DFT results

Within r2SCAN shifted to the HSE06 gap, BaPtPuS3 (space group Cmcm) is found to have a calculated optical absorption onset relative to Eg of 0.23 eV, a direct absorption edge (α = 10 μm⁻¹) of 1.19 eV, a direct optical absorption coefficient α at λ = 589 nm of 20 per μm and a theoretical maximum power conversion efficiency of a 0.5 μm thick solar cell from direct absorption of 12.9 %. RbCuHfSe₃ (space group No. 11) was studied in r2SCAN+rVV10 shifted to the HSE06 gap, where its calculated optical absorption onset relative to Eg equals 0.80 eV, its direct absorption edge (α = 10 μm⁻¹) equals 2.75 eV, its direct optical absorption coefficient α at λ = 589 nm equals 1.4 per μm and its theoretical maximum power conversion efficiency of a 0.5 μm thick solar cell from direct absorption equals 18.8 %. BaAuScS₃ (space group No. 11) was studied in r2SCAN shifted to the HSE06 gap, where its calculated optical absorption onset relative to Eg equals 0.04 eV, its direct absorption edge (α = 10 μm⁻¹) equals 2.78 eV, its direct optical absorption coefficient α at λ = 589 nm equals 3.7 per μm and its theoretical maximum power conversion efficiency of a 0.5 μm thick solar cell from direct absorption equals 15.2 %. CaAl₂P₂ (space group No. 194) was studied in r2SCAN shifted to the HSE06 gap, where its calculated optical absorption onset relative to Eg equals 1.64 eV, its direct absorption edge (α = 10 μm⁻¹) equals 2.70 eV, its direct optical absorption coefficient α at λ = 589 nm equals 0.00 per μm and its theoretical maximum power conversion efficiency of a 0.5 μm thick solar cell from direct absorption equals 3.0 %. Within r2SCAN+U shifted to the HSE06 gap, In2GaVO6 (space group R3) is found to have a calculated optical absorption onset relative to Eg of 0.65 eV, a direct absorption edge (α = 10 μm⁻¹) of 4.78 eV, a direct optical absorption coefficient α at λ = 589 nm of 0.00 per μm and a theoretical maximum power conversion efficiency of a 0.5 μm thick solar cell from direct absorption of 3.7 %. Within r2SCAN+rVV10 shifted to the HSE06 gap, TlZnPuS3 (space group Cmcm) is found to have a calculated optical absorption onset relative to Eg of 0.67 eV, a direct absorption edge (α = 10 μm⁻¹) of 3.07 eV, a direct optical absorption coefficient α at λ = 589 nm of 0.00 per μm and a theoretical maximum power conversion efficiency of a 0.5 μm thick solar cell from direct absorption of 6.8 %. Within r2SCAN shifted to the HSE06 gap, SnNb₃(PO₄)₆ (space group No. 146) is found to have a calculated optical absorption onset relative to Eg of 0.01 eV, a direct absorption edge (α = 10 μm⁻¹) of 1.07 eV, a direct optical absorption coefficient α at λ = 589 nm of 0.00 per μm and a theoretical maximum power conversion efficiency of a 0.5 μm thick solar cell from direct absorption of 17.9 %. Ba₂MgBiAs (space group No. 36) was studied in r2SCAN+rVV10 shifted to the HSE06 gap, where its calculated optical absorption onset relative to Eg equals 0.27 eV, its direct absorption edge (α = 10 μm⁻¹) equals 2.01 eV, its direct optical absorption coefficient α at λ = 589 nm equals 14 per μm and its theoretical maximum power conversion efficiency of a 0.5 μm thick solar cell from direct absorption equals 20.7 %. LiTlMnBr₆ (space group No. 149) was studied in r2SCAN+U+rVV10 shifted to the HSE06 gap, where its calculated optical absorption onset relative to Eg equals 0.26 eV, its direct absorption edge (α = 10 μm⁻¹) equals 1.81 eV, its direct optical absorption coefficient α at λ = 589 nm equals 14 per μm and its theoretical maximum power conversion efficiency of a 0.5 μm thick solar cell from direct absorption equals 24.3 %. K3LiPb3O8 (space group R-3m) was studied in r2SCAN shifted to the HSE06 gap, where its calculated optical absorption onset relative to Eg equals 0.62 eV, its direct absorption edge (α = 10 μm⁻¹) equals 3.55 eV, its direct optical absorption coefficient α at λ = 589 nm equals 0.00 per μm and its theoretical maximum power conversion efficiency of a 0.5 μm thick solar cell from direct absorption equals 4.9 %. Na₂CeMnCl₈ (space group No. 10) was studied in r2SCAN+U+rVV10 shifted to the HSE06 gap, where its calculated optical absorption onset relative to Eg equals 0.15 eV, its direct absorption edge (α = 10 μm⁻¹) equals 1.72 eV, its direct optical absorption coefficient α at λ = 589 nm equals 0.78 per μm and its theoretical maximum power conversion efficiency of a 0.5 μm thick solar cell from direct absorption equals 22.2 %. Within r2SCAN+rVV10 shifted to the HSE06 gap, KAgPaTe₃ (space group No. 63) is found to have a calculated optical absorption onset relative to Eg of 0.23 eV, a direct absorption edge (α = 10 μm⁻¹) of 3.20 eV, a direct optical absorption coefficient α at λ = 589 nm of 0.84 per μm and a theoretical maximum power conversion efficiency of a 0.5 μm thick solar cell from direct absorption of 14.3 %. Within r2SCAN+rVV10 shifted to the HSE06 gap, Rb₂KAu₃Bi₂ (space group No. 166) is found to have a calculated optical absorption onset relative to Eg of 0.32 eV, a direct absorption edge (α = 10 μm⁻¹) of 1.93 eV, a direct optical absorption coefficient α at λ = 589 nm of 34 per μm and a theoretical maximum power conversion efficiency of a 0.5 μm thick solar cell from direct absorption of 22.4 %. Na2MnFeO4 (space group P2/m) was studied in r2SCAN+U shifted to the HSE06 gap, where its calculated optical absorption onset relative to Eg equals 0.83 eV, its direct absorption edge (α = 10 μm⁻¹) equals 2.96 eV, its direct optical absorption coefficient α at λ = 589 nm equals 0.50 per μm and its theoretical maximum power conversion efficiency of a 0.5 μm thick solar cell from direct absorption equals 13.8 %. Cs₃PaPu₃Se₈ (space group No. 166) was studied in r2SCAN+rVV10 shifted to the HSE06 gap, where its calculated optical absorption onset relative to Eg equals 0.00 eV, its direct absorption edge (α = 10 μm⁻¹) equals 2.07 eV, its direct optical absorption coefficient α at λ = 589 nm equals 13 per μm and its theoretical maximum power conversion efficiency of a 0.5 μm thick solar cell from direct absorption equals 21.6 %. Mg2Ti4O9 (space group P-3c1) was studied in r2SCAN+U shifted to the HSE06 gap, where its calculated optical absorption onset relative to Eg equals 0.03 eV, its direct absorption edge (α = 10 μm⁻¹) equals 0.93 eV and its theoretical maximum power conversion efficiency of a 0.5 μm thick solar cell from direct absorption equals 26.4 %.